DFT results

compound, symmetry, functional, result
Fr2RbTaPo4, "I-42m, #121", r²SCAN+rVV10 shifted to the HSE06 gap, ordinary-ray index of refraction at a wavelength of 589 nm 2.90; index of refraction for c-polarized light (589 nm) 2.91
Ag2PbAuBr8, "P2/m, #10", r²SCAN+rVV10, D(E_F) with spin-orbit interaction 0.48 per eV per atom